First-principles data

With MS1, we obtain for an O_i⁰ center in Mg5Zn2In [Fmmm] (32-atom cell) a near-Fermi-level density of states (DOS, window half-width ≈ 0.4 eV) of 0.365 states/eV per atom.